Q: What does HSE06 give for CaGeSe2 (Fd-3m)?
A: The calculated min. direct gap is 2.450 eV and the median optical transition energy is 4.579 eV.

Task: estimate the PBEsol result for Zn4PbTe5 (R-3m).
Answer: V/N 24.5 A^3/atom

Q: What does HSE06 give for TlCuTiSe3 (P21/m) (on the lattice of TlCuTiTe3)?
A: The calculated min. direct gap is 1.154 eV.

Q: What does r²SCAN give for AuGaS2 (I-42d)?
A: The directional harmonic mean hole mass ⟨1/mh*⟩⁻¹ is 0.193 m_0 and the median optical transition energy is 4.696 eV.

Task: estimate the SevenNet-0 (machine-learned potential) result for ZnBa2SeO6 (Fm-3m) (uniaxial strain ∥ [001]: +1.2%).
Answer: E(ε) − E(0) -1.250 meV per atom and uniaxial stress (+ tensile, − compressive) -1.341 GPa

Q: What does r²SCAN give for ordered Ge0.5Sn0.5Pb2C2 (I-4)?
A: The V/N is 20.2 A^3/atom.

Q: What does r2SCAN+D3(BJ) give for C24H22N2O4 (P-1)?
A: The lattice parameter a is 4.990 Å, the unit cell dimension c is 16.14 Å, the theoretical density is 1.429 g/cm3, the average nearest-neighbor distance ⟨dNN⟩ is 1.154 Å, the shortest H nearest-neighbour distance is 1.079 Å and the maximum first-shell H–neighbour separation r_max is 1.094 Å.

Task: estimate the r²SCAN result for Al4NiCo5Ti2 (I4/mmm).
Answer: D(E) averaged from about 0.4 eV below to about 0.4 eV above EF 0.671 states/eV per atom, Voigt–Reuss–Hill shear modulus 75.93 GPa, Young's modulus E in the Hill approximation 201.3 GPa, C11 341.5 GPa, C12 77.53 GPa and C13 153.0 GPa